DFT results

La3Ag3Ga6Al2In (F222) | MACE-MPA-0 (machine-learned potential) | bulk modulus 71 GPa